{"formula": "Σ5 (110)/(7-10)[001] asymmetric tilt grain boundary in diamond-cubic Si", "xc": "r2SCAN", "remark": "from thin grains and few k-points, so it can be tenths of an eV off", "theoretical energy gap [eV]": 0.93}